First-principles data

elemental silicon-I, Sn–N complex (Sn<sub>Si</sub>–N<sub>i</sub>), charge 0, spin 1/2, about Cs symmetry, nucleus: Si with 1 N at 1.76 Å, 3 Si at 2.32 to 2.65 Å and 1 Sn at 2.63 Å, 2.65 Å from the atom with the most spin
functional: PBEsol on HSE06 geometries
remark: sensitive to the k-mesh; the isotropic part lacks core polarization
isotropic ²⁹Si hyperfine coupling a: -33.5 MHz
axial ²⁹Si hyperfine coupling b (A∥ = a + 2b): -2.01 MHz